Calculated properties

crystal, space group, theory, result, experiment
MoRbCsO₄, "P3̄m1, trigonal", r2SCAN, crystallographic density Dx 4.11 g/cc; energy relative to the most stable decomposition products 13 meV atom⁻¹; cohesive energy (E_coh) 4.90 eV atom⁻¹, -
Ag3NbTe4, P-43m, r²SCAN+rVV10, crystallographic density Dx 6.04 g/cc; energy relative to the most stable decomposition products 9 meV atom⁻¹; cohesive energy (E_coh) 3.54 eV atom⁻¹, -
PtKRbTe₂, "Imm2, orthorhombic", r²SCAN+rVV10, crystallographic density Dx 5.75 g/cc; energy relative to the most stable decomposition products 4 meV atom⁻¹; cohesive energy (E_coh) 3.49 eV atom⁻¹, -
Ir₄Ti₂Li, "P4/mmm, tetragonal", r2SCAN, crystallographic density Dx 13.93 g/cc; cohesive energy (E_coh) 6.18 eV atom⁻¹; total DOS at the Fermi energy 0.513 per eV per atom, -
C15 Ir₂Y, "Fd3̄m, cubic", r2SCAN, crystallographic density Dx 14.67 g/cc; energy relative to the most stable decomposition products -151 meV atom⁻¹; cohesive energy (E_coh) 7.00 eV atom⁻¹; total DOS at the Fermi energy 0.52 per eV per atom, -
NaAl(CN2)2, C2/m, r²SCAN+rVV10, crystallographic density Dx 2.46 g/cc; cohesive energy (E_coh) 5.54 eV atom⁻¹, -
Ga₅Cd₂As₅I₄, "Imm2, orthorhombic", r²SCAN+rVV10, crystallographic density Dx 5.23 g/cc; energy relative to the most stable decomposition products 110 meV atom⁻¹; cohesive energy (E_coh) 2.87 eV atom⁻¹, -
TcP, "Pnma, orthorhombic", r2SCAN, crystallographic density Dx 7.91 g/cc; energy relative to the most stable decomposition products -49 meV atom⁻¹; cohesive energy (E_coh) 5.46 eV atom⁻¹; total DOS at the Fermi energy 0.69 per eV per atom, -
Ca₄SbCl₅, "C2/m, monoclinic", r²SCAN+rVV10, crystallographic density Dx 2.62 g/cc; energy relative to the most stable decomposition products 68 meV atom⁻¹; cohesive energy (E_coh) 4.18 eV atom⁻¹, -
Mg2IrSn2, I41/amd, r2SCAN, crystallographic density Dx 7.61 g/cc; energy relative to the most stable decomposition products -19 meV atom⁻¹; cohesive energy (E_coh) 3.79 eV atom⁻¹; total DOS at the Fermi energy 0.34 per eV per atom, -
GaIn₃N₄, "P4̄3m, cubic", r2SCAN, crystallographic density Dx 6.76 g/cc; cohesive energy (E_coh) 3.84 eV atom⁻¹, -
KCsO, "F4̄3m, cubic", r2SCAN, crystallographic density Dx 3.98 g/cc; energy relative to the most stable decomposition products 74 meV atom⁻¹; cohesive energy (E_coh) 2.52 eV atom⁻¹, -
HgLiI, "Cmcm, orthorhombic", r²SCAN+rVV10, crystallographic density Dx 6.72 g/cc; energy relative to the most stable decomposition products 56 meV atom⁻¹; cohesive energy (E_coh) 2.13 eV atom⁻¹; total DOS at the Fermi energy 0.08 per eV per atom, -
ZrIn₂Br₆, "Fm3̄m, cubic", r²SCAN+rVV10, crystallographic density Dx 4.68 g/cc; energy relative to the most stable decomposition products 20 meV atom⁻¹; cohesive energy (E_coh) 3.46 eV atom⁻¹, -
Cd3PCl3, P-3m1, r²SCAN+rVV10, crystallographic density Dx 4.40 g/cc; energy relative to the most stable decomposition products 4 meV atom⁻¹; cohesive energy (E_coh) 2.61 eV atom⁻¹, "Cd3PCl3 (trigonal, P-3): density 4.4 g/cm³ (powder, measured density)"
CaBaP, "Pnma, orthorhombic", LDA, crystallographic density Dx 3.46 g/cc; total DOS at the Fermi energy 0.60 per eV per atom, -
Hg₃Ca, "Pm3̄m, cubic", r2SCAN, crystallographic density Dx 10.65 g/cc; energy relative to the most stable decomposition products 28 meV atom⁻¹; cohesive energy (E_coh) 1.28 eV atom⁻¹; total DOS at the Fermi energy 0.45 per eV per atom, -
ThSi2-type barium digermanide, "I4₁/amd, tetragonal", PBE, crystallographic density Dx 5.45 g/cc; energy relative to the most stable decomposition products 26 meV atom⁻¹; cohesive energy (E_coh) 3.64 eV atom⁻¹; total DOS at the Fermi energy 0.40 per eV per atom, "density 5.6 g/cm³ (alpha-ThSi2 type, high-pressure phase, measured density)"
Ca₃LiSiCl₃, "Pm3̄m, cubic", r²SCAN+rVV10, crystallographic density Dx 2.25 g/cc; energy relative to the most stable decomposition products 68 meV atom⁻¹; cohesive energy (E_coh) 3.85 eV atom⁻¹, -
Ti3Pd2Si3, Cmcm, r2SCAN, crystallographic density Dx 6.11 g/cc; cohesive energy (E_coh) 5.32 eV atom⁻¹; total DOS at the Fermi energy 0.619 per eV per atom, -
dimanganese trioxide, "R3̄, rhombohedral", r²SCAN+U, crystallographic density Dx 5.11 g/cc; energy relative to the most stable decomposition products 22 meV atom⁻¹, Mn2O3 (phase not stated): density 4.8 g/cm³
PdNaCsSb₂, "Cmcm, orthorhombic", r²SCAN+rVV10, crystallographic density Dx 5.36 g/cc; energy relative to the most stable decomposition products 6 meV atom⁻¹; cohesive energy (E_coh) 2.95 eV atom⁻¹, -
chalcopyrite manganese silicon phosphide, -, r²SCAN+rVV10, crystallographic density Dx 3.10 g/cc; energy relative to the most stable decomposition products 2 meV atom⁻¹; cohesive energy (E_coh) 4.22 eV atom⁻¹, -
Mo₂Hg₂O₇, "P1̄, triclinic", r2SCAN, crystallographic density Dx 5.91 g/cc; energy relative to the most stable decomposition products 63 meV atom⁻¹; cohesive energy (E_coh) 4.49 eV atom⁻¹, -
rubidium diuranate, "P2₁/c, monoclinic", r2SCAN, crystallographic density Dx 6.41 g/cc; energy relative to the most stable decomposition products 12 meV atom⁻¹; cohesive energy (E_coh) 5.99 eV atom⁻¹, -
Ga₂Na, "Imma, orthorhombic", r2SCAN, crystallographic density Dx 4.43 g/cc; energy relative to the most stable decomposition products 23 meV atom⁻¹; cohesive energy (E_coh) 2.45 eV atom⁻¹; total DOS at the Fermi energy 0.40 per eV per atom, -
Zn₂Sr₂SbP₃, "Imm2, orthorhombic", r2SCAN, crystallographic density Dx 4.79 g/cc; energy relative to the most stable decomposition products 67 meV atom⁻¹; cohesive energy (E_coh) 3.19 eV atom⁻¹; total DOS at the Fermi energy 0.02 per eV per atom, -
NaBiSe2, Fdd2, r²SCAN+rVV10, crystallographic density Dx 6.11 g/cc; energy relative to the most stable decomposition products 28 meV atom⁻¹; cohesive energy (E_coh) 3.10 eV atom⁻¹, "NaBiSe2 (NaCl type, disordered cations, Fm-3m): density 6.4 g/cm³ (powder, pycnometer)"
PtPdNb₆, "Pm3̄, cubic", r²SCAN+rVV10, crystallographic density Dx 10.39 g/cc; cohesive energy (E_coh) 6.71 eV atom⁻¹; total DOS at the Fermi energy 1.05 per eV per atom, -
ThScTl5In, Immm, r²SCAN+rVV10, crystallographic density Dx 11.38 g/cc; energy relative to the most stable decomposition products 59 meV atom⁻¹; cohesive energy (E_coh) 3.34 eV atom⁻¹; total DOS at the Fermi energy 0.46 per eV per atom, -
Cd₃PdCa₄, "Im3̄m, cubic", PBEsol, crystallographic density Dx 4.98 g/cc; total DOS at the Fermi energy 0.68 per eV per atom, -
Tl₂Sb₂TeSe₃, "Cm, monoclinic", r2SCAN, crystallographic density Dx 6.98 g/cc; energy relative to the most stable decomposition products 9 meV atom⁻¹; cohesive energy (E_coh) 2.74 eV atom⁻¹, -